When orthorhombic LaTiSe3 (space group Pnma) is calculated with DFT-r2SCAN, the modulus of the titanium nuclear quadrupole coupling e²Qq/h is 26.0 MHz and the highest Ti NQR frequency is 5.57 MHz.
When orthorhombic Cs2KTlSb2 (space group Ibam) is calculated with r²SCAN+rVV10, the modulus of the antimony nuclear quadrupole coupling e²Qq/h is 428 MHz and the highest Sb NQR frequency is 128 MHz.
When orthorhombic Sr2CaPd2 (space group Immm) is calculated with DFT-r2SCAN, the modulus of the calcium nuclear quadrupole coupling e²Qq/h is 4.79 MHz, the highest Ca NQR frequency is 1.01 MHz, the main component Vzz of the EFG tensor at Pd is 6.96 ×10²¹ V/m², the EFG asymmetry (Pd) is 0.77, the modulus of the palladium nuclear quadrupole coupling e²Qq/h is 111 MHz and the highest Pd NQR frequency is 30.5 MHz.
When rhombohedral VHTe2 (space group R3m) is calculated with r²SCAN+rVV10, the modulus of the hydrogen nuclear quadrupole coupling e²Qq/h is 0.028 MHz and the highest H NQR frequency is 0.021 MHz.
We ran r²SCAN+rVV10 on Ca2Al(OH)6I·2H2O (space group P1) and found that its modulus of the iodine nuclear quadrupole coupling e²Qq/h is 105 MHz and its highest I NQR frequency is 31.0 MHz.
We ran DFT-r2SCAN on BaNiPdAs2 (space group I-4m2) and found that its modulus of the nickel nuclear quadrupole coupling e²Qq/h is 1.48 MHz, its highest Ni NQR frequency is 0.738 MHz, its main component Vzz of the EFG tensor at As is 4.81 ×10²¹ V/m², its EFG asymmetry (As) is 0.81, its modulus of the arsenic nuclear quadrupole coupling e²Qq/h is 36.2 MHz and its highest As NQR frequency is 20.0 MHz.
We ran DFT-r2SCAN on MnMo2S4 (space group C2/m) and found that its modulus of the molybdenum nuclear quadrupole coupling e²Qq/h is 1.38 MHz and its highest Mo NQR frequency is 0.395 MHz.
When SrTiV2O8 (space group C2/m) is calculated with DFT-r2SCAN, the modulus of the titanium nuclear quadrupole coupling e²Qq/h is 13.0 MHz, the highest Ti NQR frequency is 2.76 MHz, the main component Vzz of the EFG tensor at V is 1.25 ×10²¹ V/m², the EFG asymmetry (V) is 0.24, the modulus of the vanadium nuclear quadrupole coupling e²Qq/h is 1.57 MHz and the highest V NQR frequency is 0.335 MHz.
When chalcopyrite CdSiSb2 is calculated with r²SCAN+rVV10, the modulus of the antimony nuclear quadrupole coupling e²Qq/h is 310 MHz and the highest Sb NQR frequency is 85.6 MHz.
We ran DFT-r2SCAN on rhombohedral NaLiPd2F6 (space group R3) and found that its modulus of the lithium nuclear quadrupole coupling e²Qq/h is 0.048 MHz and its highest Li NQR frequency is 0.024 MHz.
We ran DFT-r2SCAN on SrHfSiO5 (space group C2/c) and found that its modulus of the hafnium nuclear quadrupole coupling e²Qq/h is 3564 MHz, its highest Hf NQR frequency is 755 MHz, its main component Vzz of the EFG tensor at Si is -0.73 ×10²¹ V/m² and its EFG asymmetry (Si) is 0.60.
When monoclinic ScMg2Au8 (space group C2/m) is calculated with DFT-r2SCAN, the modulus of the magnesium nuclear quadrupole coupling e²Qq/h is 2.36 MHz and the highest Mg NQR frequency is 0.698 MHz.
When monoclinic Sr2CrRuO6 (space group C2/m) is calculated with r²SCAN+U, the modulus of the chromium nuclear quadrupole coupling e²Qq/h is 0.762 MHz, the highest Cr NQR frequency is 0.414 MHz, the main component Vzz of the EFG tensor at Ru is -0.22 ×10²¹ V/m², the EFG asymmetry (Ru) is 0.62, the modulus of the ruthenium nuclear quadrupole coupling e²Qq/h is 2.44 MHz and the highest Ru NQR frequency is 0.687 MHz.
We ran DFT-r2SCAN on tetragonal Cu2Al (space group I4/mmm) and found that its modulus of the aluminum nuclear quadrupole coupling e²Qq/h is 1.97 MHz and its highest Al NQR frequency is 0.591 MHz.
When orthorhombic CsMnScS3 (space group Cmcm) is calculated with r²SCAN+rVV10, the modulus of the manganese nuclear quadrupole coupling e²Qq/h is 27.2 MHz, the highest Mn NQR frequency is 7.98 MHz, the main component Vzz of the EFG tensor at Sc is 1.92 ×10²¹ V/m², the EFG asymmetry (Sc) is 0.49, the modulus of the scandium nuclear quadrupole coupling e²Qq/h is 10.2 MHz and the highest Sc NQR frequency is 2.13 MHz.
We ran DFT-r2SCAN on tetragonal CaLaY2Co (space group P4/mmm) and found that its modulus of the cobalt nuclear quadrupole coupling e²Qq/h is 44.9 MHz and its highest Co NQR frequency is 9.63 MHz.